Computed values

Formula, Symmetry, Case, Functional, Remark, Result
GaAl3BP5, R3m, -, DFT (r2SCAN), -, hole effective mass (harmonic mean over directions) 0.330 mₑ
TaCrSiC3, P3m1, -, hybrid DFT (HSE06), -, mean atomic volume 12 A^3/atom
ZnSiBi2, I-42d, -, r2SCAN+SOC, -, mean atomic volume 31 A^3/atom
Cs2KMoBr3F3, Fmm2, -, HSEsol, doubtful: the cell and its end members may not have kept one structure, mixing enthalpy with respect to Fm-3m Cs2KMoBr6 and Fm-3m Cs2KMoF6 50.63 meV/atom
TiWZn4, F-43m, -, DFT-PBEsol, -, density of states within about 0.2 eV of the Fermi energy 0.441 states/eV per atom
Ga4AsSb3, I-42m, -, SevenNet-0 (machine-learned potential), -, softest optical mode frequency at q = 0 (negative if unstable) 64.66 cm^-1
In5N4P, R3m, -2.25% uniaxial strain along [0001], PET-OMat-S (machine-learned potential), -, mean atomic volume 18 A^3/atom
ScGa4AlN6, P3m1, -, DFT-PBEsol, -, mean atomic volume 12 A^3/atom